## triclinic YZr4O9 (P1, no. 1), S_O center (site 4 of 9), doped with 5.56% sulfur
hybrid DFT (HSE06) results
remark: doubtful: the average over energy may be far from the value at the Fermi level itself, and can even change the other way
density of states within about 0.4 eV of the Fermi level: 0.043 states/eV per atom

## hexagonal Mg3Lu3Ir2Au (P-62m, no. 189)
r2SCAN-L results
density of states within about 0.4 eV of the Fermi level: 0.556 states/eV per atom

## trigonal Au3In4Sb2 (P3m1, no. 156), Zn_Au center (next to 7 In and 1 Sb), sublattice concentration 1/12
HISS results
density of states within about 0.4 eV of the Fermi level: 0.270 states/eV per atom

## orthorhombic Ca2Pt3PdSi4 (C222, no. 21), neutral Pt_i center, cell size N_atoms = 30
optB88-vdW results
density of states within about 0.4 eV of the Fermi level: 0.413 states/eV per atom

## orthorhombic ordered Si0.5Ge0.125Sn0.375 (Pmm2, no. 25), neutral Si_Sn center (next to 1 Ge, 2 Si and 1 Sn), cell size N_atoms = 32
DFT (r2SCAN) results
density of states within about 0.4 eV of the Fermi level: 0.044 states/eV per atom

## tetragonal CaRuCoSi2 (I-4m2, no. 119)
AM05 results
density of states within about 0.4 eV of the Fermi level: 0.507 states/eV per atom

## La3Y3ScSe8 (R-3m), neutral Y vacancy, 30-atom cell
DFT (r2SCAN) results
density of states within about 0.4 eV of the Fermi level: 0.426 states/eV per atom

## orthorhombic TiW5AlCu (Pmm2, no. 25)
HSE12s results
density of states within about 0.4 eV of the Fermi level: 0.690 states/eV per atom
energy of mixing from TiW5Al2 and TiW5Cu2 in the P-4m2 structure: 19.68 meV/atom